| Crystal | Symmetry | Case | Theory | Result |
|---|---|---|---|---|
| CuRhF$_8$(100) | Imm2, #44 | film 6.2 angstroms in thickness | DFT (PBEsol) | magnetic moment 0.19 μB per atom |
| Ti$_2$CGe MAX phase | - | Sc$_\text{Ti}$ center, site fraction 1/16 | DFT (PBE) | D(E) averaged from about 0.4 eV below to about 0.4 eV above E$_F$ 0.416 states/eV per atom |